interstitial In near the amorphous-SiO₂-on-amorphous-InGaZnO₄ interface (model 2), 0.6 Å from interface 1 in a-SiO₂, bonded to 6 O for q = +3 and to 6 O for q = +1 by r²SCAN (remark: one site in one model; one charge is only metastable; includes a wider rearrangement of the stack; not converged with the cell's size; the same calculation in HSE06 missed its lab check) => transition level above valence band of amorphous InGaZnO4 (+3/+2) 2.27 eV, transition level above valence band of amorphous InGaZnO4 (+3/+1) 1.61 eV